[DFT-PBEsol] TiS2 (I41/amd), Sn substituting for Ti, 1 in 8: energy of substitution = 3.37 eV
[rVV10] ordered Mg0.2Hg0.4Zn0.4Te (I-4m2), Au_Mg center, 1 in every 5 substituted (remark: doubtful: it includes the strain energy of another functional's geometry): energy of substitution = 2.24 eV
[DFT-HSE06] CuPt2Mo (P4/mmm), W_Mo center, 1 in every 8 substituted: energy of substitution = 0.04 eV
[MACE-MPA-0 (machine-learned potential)] SnAgAu2 (P4/mmm), Pt_Ag center, 1 in every 8 substituted: energy of substitution = -0.09 eV
[DFT-PBEsol] Ga5Al3P3As5 (P3m1), In substituting for Ga (site 1 of 5), 1 in 15: energy of substitution = 0.27 eV
[AM05] Ba2TaRuO6 (Fm-3m), Sb substituting for Ta, 1 in 4 (remark: doubtful: it includes the strain energy of another functional's geometry): energy of substitution = 6.33 eV
[PET-OMat-S (machine-learned potential)] Nb4Sn3 (I4/mmm), Ga substituting for Sn (14-fold site), 1 in 15: energy of substitution = -0.14 eV
[DFT-HSE06] Zn2CaTeO6 (R3), S_O center (site 1 of 2), 1 in every 24 substituted: energy of substitution = 2.73 eV
[DFT-HSE06] In5PdSc (P4/mmm), Hf_Sc center, 1 in every 4 substituted: energy of substitution = 1.11 eV
[DFT-r2SCAN] MgAuBiTe3 (P21/m), Cd substituting for Mg, 1 in 4: energy of substitution = 0.87 eV
[PET-OMat-S (machine-learned potential)] L12 Fe3Ga (Pm-3m), W substituting for Fe, 1 in 24: energy of substitution = 1.10 eV
[PET-OMat-S+D3(BJ) (machine-learned potential)] Hg6SSe5 (P1), I_Se center (site 5 of 5), 1 in every 10 substituted: energy of substitution = -0.43 eV
[vdW-DF2] In2CrAlO6 (R3), Hg substituting for Al, 1 in 4 (remark: doubtful: it includes the strain energy of another functional's geometry): energy of substitution = 8.73 eV
[DFT-r2SCAN] Ir2Mo (Pnma), Ag_Ir center (site 2 of 2), 1 in every 16 substituted: energy of substitution = 2.31 eV
[PET-OMat-S (machine-learned potential)] CdB2GeO6 (R-3), Si_B center, 1 in every 8 substituted: energy of substitution = 0.73 eV
[DFT-HSE06] SrCu2O3 (Pmmn), As substituting for O (6-fold site), 1 in 24 (remark: doubtful: it includes the strain energy of another functional's geometry): energy of substitution = 5.45 eV
[DFT-r2SCAN] TaY3O7 (P-1), N_O center (site 1 of 7), 1 in every 28 substituted: energy of substitution = 5.25 eV
[DFT-PBEsol] ordered Mg0.25Cd0.5Hg0.25Te (I-42m), Al_Hg center, 1 in every 4 substituted (remark: doubtful): energy of substitution = 0.22 eV
[SevenNet-0 (machine-learned potential)] TiTaAl2 (P4/mmm), Zn substituting for Al, 1 in 16: energy of substitution = 0.41 eV
[GAM] La2Zn3GaGe4 (C222), K substituting for La, 1 in 6 (remark: doubtful: it includes the strain energy of another functional's geometry): energy of substitution = 1.60 eV
[DFT-PBEsol] FeTa3S6 (P6322), Mn_Fe center, 1 in every 4 substituted: energy of substitution = -0.17 eV
[DFT (LDA)] ordered Cd0.2Zn0.8O (I-4m2), Hg_Zn center (site 1 of 2), 1 in every 20 substituted (remark: doubtful: it includes the strain energy of another functional's geometry): energy of substitution = 2.76 eV
[PET-MAD-S 1.6 (machine-learned potential)] VCo3 (Pm-3m), Ge substituting for V, 1 in 8: energy of substitution = 0.52 eV
[PET-OMat-S (machine-learned potential)] MoSi2-type Ti2Pd (I4/mmm), As substituting for Pd, 1 in 9: energy of substitution = -0.33 eV